- near-interface Si dangling bond with three Si back-bonds at Al2O3/Si(001), 0.5 Å into the Si from interface 2, the lower (001) face of Si against Al2O3, total charge 0, reaction: among the atoms of Si-Cl + H2O, a step that breaks Si-Cl, Al-O and O-H and forms Si-O, Al-Cl and O-H: r2SCAN+rVV10 + transition-state theory with a kT/h prefactor (remark: one path at one site in one model; a more direct path may be much lower; the products have a lower arrangement; not checked against measurements) log10(k_reverse [s⁻¹]) at 125 °C, incl. ZPE -0.3, log10(k_reverse [s⁻¹]) at 400 °C, incl. ZPE 5.3
- near-interface Si dangling bond with three O back-bonds at SiO2/Si-strained Si0.75Ge0.25(110), 4.3 Å into the amorphous SiO2 from interface 2, total charge 0, reaction: Si-H → bare Si + H on a nearby anion: HSE06 + transition-state theory with a kT/h prefactor (remark: one path at one site in one model; the products have a lower arrangement; this method missed its lab check) log10(k_reverse [s⁻¹]) at 125 °C, incl. ZPE 5.1, log10(k_reverse [s⁻¹]) at 400 °C, incl. ZPE 8.5
- SiO2 on Si(001) (model 2), Si dangling bond (backed by three Si, a model of the Pb1 centre) near the interface, 1.1 Å into the Si from interface 2, total charge 0, reaction: Si• + HF → Si-F + H: RPBE + transition-state theory with a kT/h prefactor (remark: one path at one site in one model; the released atom ends up bonded, not free; an end point may not be fully relaxed; the products have a lower arrangement; not checked against measurements) log10(k_reverse [s⁻¹]) at 125 °C, incl. ZPE -2.3, log10(k_reverse [s⁻¹]) at 400 °C, incl. ZPE 4.2